Computed values

* Bi2Mo3O12 (P21/c), C on O's site, site 4e at 0.38 0.21 0.43: hybrid DFT (HSE06) transition level ε(4+/3+) measured from the VBM 2.34 eV, transition level ε(4+/3+) measured down from the CBM 1.34 eV, transition level ε(0/2-) measured from the VBM 2.69 eV, transition level ε(0/2-) measured down from the CBM 1.00 eV
* orthorhombic Bi6Cr2O15 (Ccc2, #37), neutral Vac_Bi, site 8d at 0.18 0.43 1, Bi-rich: DFT (r2SCAN) unrelaxed formation energy E_f 9.05 eV, change in net magnetisation 1 μ_B
* beta-calcium tetraborate: r2SCAN with HSE06 band edges (remark: only lower bounds) p-type Fermi-level pinning energy relative to the valence band maximum 1.22 eV, n-type doping limit below the CBM 3.43 eV
* orthorhombic Y2AlSi2 (Immm, #71), (011) slab, YSi termination above Al: DFT (r2SCAN) WF 3.44 eV
* B2 IrGa, (111) slab, half a layer of Ga termination above Ir: DFT (r2SCAN) vertical relaxation of surface gallium (negative towards the centre of the slab) -0.18 Å
* wurtzite zinc oxide, Cl_O-Li_Zn associate: hybrid DFT (HSE06) (remark: a level of Li_Zn(0) may be missing; Li_Zn probably holds its hole too weakly here) pair binding energy (isolated defects minus complex) for Fermi level at the valence band maximum 0.77 eV, pair binding energy (isolated defects minus complex) for neutral pair from neutral constituents 3.30 eV
* Rh6Sn5B2 (P-62m), (0001) surface, ending in half a plane of Sn2B over 3 Rh: DFT (r2SCAN) WF 4.51 eV
* Ca2Pd2Al (C2/c), (100) surface, ending in Ca over Pd: DFT (r2SCAN) scalar surface stress ½ Tr f (positive if tensile) 1.2 N/m
* tetragonal SrMnSbF (P4/nmm, #129), (100) slab, SrMnSbF termination above SrMnSbF, from the bulk band edges: hybrid DFT (HSE06) valence band maximum below the vacuum level 3.92 eV
* 4H-zinc sulfide, Cl_S, site 2b at 1/3 2/3 0.44: r2SCAN with HSE06 band edges (remark: further charges may be stable) transition level ε(+/-) measured from the VBM 3.28 eV, transition level ε(+/-) measured down from the CBM 0.12 eV
* Heusler TmAu2In (Fm-3m), (111) surface, ending in In over Au and, on the other side, ending in Au over Tm: DFT (r2SCAN) mean surface energy γ 1.10 J/m2, tensile surface stress averaged over both faces and all in-plane directions 1.6 N/m
* skutterudite cobalt triarsenide, P_As, in the growth that favours it most: r2SCAN with HSE06 band edges formation energy at the VBM for charge state 0 0.16 eV